Calculated properties

H-terminated Ge(110) (one H per surface Ge atom), etch step (*Ge)(*GeH)2Ge(NH2) + HF(g) → (*Ge)(*GeH)GeF(NH2) + *GeH2 (HF breaking the Ge-Ge chain bond), 1.36 nm² cell by r2SCAN+rVV10 => length of the newly formed Ge–F bond in the product 1.79 Å, length of the newly formed Ge–H bond in the product 1.54 Å
corundum (Al₂O₃), Ca–C complex (Ca_{Al}–C_{Al}), charge -1, spin 1/2, about C1 symmetry by r2SCAN on HSE06 geometries => total spin population on the Al atoms 0.03 electrons, total spin population on the C atoms 0.70 electrons, total spin population on the Ca atoms 0.00 electrons, total spin population on the O atoms 0.26 electrons